Simulation summary

| Formula | Symmetry | Case | Functional | Remark | Principal ³³S hyperfine value (smallest in size) [MHz] | Principal ³³S hyperfine value (middle in size) [MHz] | Principal ³³S hyperfine value (largest in size) [MHz] |
|---|---|---|---|---|---|---|---|
| monoclinic hafnium dioxide | P2_1/c, no. 14 | Ta_Hf–S_O, charge 0, spin 1/2, on the O site with 3 Hf at a mean 2.08 Å, about C1 symmetry, nucleus: S with 1 Ta at 2.32 Å, 2 Hf at 2.38 to 2.53 Å and 1 O at 2.66 Å, part of the defect, 2.32 Å from the atom with the most spin | DFT-HSE06 | the isotropic part lacks core polarization | -5.25 | -8.15 | -9.89 |